First-principles data

When Cs3La6Sb3TeS5 [P31m] is calculated with r2SCAN+rVV10, the net magnetic moment μ is 0.00 μB/atom. When TmCoGa5 [P4/mmm] is calculated with r²SCAN, the K0 is 100 GPa. We ran r²SCAN on La3GaC [Pnma] and found that its formation energy is -0.41 eV per atom. We ran r²SCAN on RbCuPtS3 [P-31m] (elements: metals) and found that its formation energy of the most stable exchange antisite pair is 2.39 eV. When InAs2O6 [Cc] is calculated with HSE06, the calculated minimum direct band gap is 3.87 eV, the calculated band gap including spin-orbit coupling is 3.81 eV, the mass per unit volume is 4.67 g/cm³ and the ΔE vs. competing phases is 70 meV atom⁻¹. We ran rev-vdW-DF2 on Ta2CTe2 [P-3c1] and found that its net magnetic moment μ is 0.00 μB/atom. We ran HSE06 with spin-orbit coupling on antiperovskite Mg3SbN and found that its HSE06 direct–fundamental gap difference including SOC is 0.12 eV and its HSE06 energy gap without minus with spin-orbit interaction is 0.17 eV. We ran r²SCAN on Bi16HgZr15O56 [P1] and found that its mass per unit volume is 7.38 g/cm³ and its energy of cohesion is 5.66 eV per atom. When Cu5Si [P-62m] is calculated with r²SCAN, the elastic shear modulus is 46 GPa and the Young's modulus (Y) is 127 GPa. We ran r²SCAN on Co3Ir [P21/m] and found that its mass per unit volume is 12.93 g/cm³, its energy of cohesion is 5.28 eV per atom and its density of states at the Fermi level is 0.811 per eV per atom. Experiment gives SiC (cubic, F-43m) a smallest direct gap of 6.0 eV (300 K). We ran r²SCAN on silicon carbide (SiC) [Pbam] and found that its calculated minimum direct band gap is 3.23 eV. When YCuMg3S5 [C2/m] is calculated with r²SCAN, the average volume per atom is 18.2 Å^3/atom. When Cu2WTe4 [I-43m] is calculated with HSE06, the calculated minimum direct band gap is 1.08 eV and the calculated band gap including spin-orbit coupling is 0.98 eV. We ran r²SCAN on CsMn2NbWSi8O24 [P2] and found that its average volume per atom is 14.1 Å^3/atom. When L12 Fe3Ga [Pm-3m] is calculated with r²SCAN, the K0 is 173 GPa. We ran r²SCAN on Ba2Sc7Hf2In3C3O2 [P4mm] and found that its average volume per atom is 20.3 Å^3/atom. We ran r²SCAN on Mn3N(010) surface [Cmmm] (remark: on (010), O next to Mn, H to Mn and N) and found that its energy barrier for dissociating gaseous H2O on the surface (r²SCAN) is 0.43 eV, its Ea(H2O* dissociation, r2SCAN) is 0.78 eV and its r2SCAN TS energy for H2O dissociation relative to the gas-phase molecule and clean surface is 0.43 eV. We ran r²SCAN on Ti2ReGa5 [P4/mmm] and found that its average volume per atom is 15.1 Å^3/atom. We ran r²SCAN on MoAs2S(001) surface [P-1] and found that its surface energy γ is 0.40 J/m². When Nb3GaSi5(30-32) surface [P3121] is calculated with r²SCAN, the surface energy γ is 2.19 J/m². We ran HSE06 on Sc7O6N3 [P-31m] and found that its calculated minimum direct band gap is 3.68 eV. When TcPt4 [R-3m] is calculated with r²SCAN, the net magnetic moment μ is 0.00 μB/atom. Experiment gives NdAlO3 (R-3c) a density of 7030 kg/m³, or 7.03 g/cm³. We ran r²SCAN on rhombohedral neodymium aluminate and found that its mass per unit volume is 6.86 g/cm³ and its ΔE vs. competing phases is -74 meV atom⁻¹. We ran r²SCAN on Dy2Pt2O7 pyrochlore and found that its K0 is 217 GPa.